First-principles data

* ordered Sn0.25Si0.75O2 in Cmmm, -1.2% uniaxial strain along [100]: rigid-ion Morse (force field) strain energy Es 1.473 meV per atom, uniaxial stress (tension positive) -4.326 GPa
* CoNi3Si8 in Cmmm, +1.6% uniaxial strain along [010]: GFN1-xTB (tight binding) strain energy Es 0.180 meV per atom, uniaxial stress (tension positive) 0.215 GPa
* SnGeSi4O12 in C2, -1.6% biaxial strain in the (001) plane: rigid-ion Morse (force field) strain energy Es 1.617 meV per atom, average of the two in-plane principal stresses (tension taken as positive) -1.154 GPa
* CsGa7 intermetallic in R-3m, -3% uniaxial strain along [1-100]: PET-OMAD-S (machine-learned potential) strain energy Es 4.117 meV per atom, uniaxial stress (tension positive) -1.931 GPa
* CuBiSCl2 in Cmcm, -3% uniaxial strain along [010], other dimensions held: PBEsol (remark: doubtful: it relaxed to a cell whose proportions differ from the given one's by over 8%) strain energy Es 3.237 meV per atom, uniaxial stress (tension positive) -1.786 GPa
* Sr2RuNbO6 (strontium ruthenium niobium oxide) in I4/m, +0.8% biaxial strain in the (001) plane: MACE-MPA-0 (machine-learned potential) strain energy Es 1.146 meV per atom, average of the two in-plane principal stresses (tension taken as positive) 1.716 GPa
* Hf2ZrRuN4 (hafnium zirconium ruthenium nitride) in Pmmm, -1.6% biaxial strain in the (001) plane: PET-MAD-S 1.6 (machine-learned potential) strain energy Es 7.882 meV per atom, average of the two in-plane principal stresses (tension taken as positive) -7.091 GPa
* Si2GeO6 in C222, +2.4% uniaxial strain along [100]: PBEsol strain energy Es 2.967 meV per atom, uniaxial stress (tension positive) 2.884 GPa
* Ba2TiSnO6 in P4/mmm, +1.2% uniaxial strain along [001]: PBE strain energy Es 1.250 meV per atom, uniaxial stress (tension positive) 2.517 GPa
* Sc2GaAlS6 (scandium gallium aluminum sulfide) in R3, +1% uniaxial strain along [0001]: PET-OMAD-S+D3(BJ) (machine-learned potential) strain energy Es 0.515 meV per atom, uniaxial stress (tension positive) 0.862 GPa
* LiNbO3-type magnesium metasilicate, -3% uniaxial strain along [0001]: PBEsol strain energy Es 7.438 meV per atom, uniaxial stress (tension positive) -9.413 GPa
* ordered Sn0.5Si0.5O2 in Pnc2, +1.12% shear strain between [001] and [010]: MACE-MPA-0 (machine-learned potential) strain energy Es 0.133 meV per atom, stress in shear 0.379 GPa
* SnSi2CGe2 in P3m1, -2% biaxial strain in the (0001) plane: PET-MAD-S 1.6+D3(BJ) (machine-learned potential) strain energy Es 10.40 meV per atom, average of the two in-plane principal stresses (tension taken as positive) -4.486 GPa
* WMoS2Se2 in P-6m2, -3% biaxial strain in the (0001) plane: MACE-MPA-0+D3(BJ) (machine-learned potential) strain energy Es 29.44 meV per atom, average of the two in-plane principal stresses (tension taken as positive) -8.683 GPa
* MgPb intermetallic in P4/mmm, +1.2% biaxial strain in the (001) plane: PBE (remark: doubtful) strain energy Es 1.963 meV per atom
* w-boron nitride in P63mc, -1% uniaxial strain along [0001]: PET-MAD-S 1.6+D3(BJ) (machine-learned potential) strain energy Es 1.860 meV per atom, uniaxial stress (tension positive) -10.48 GPa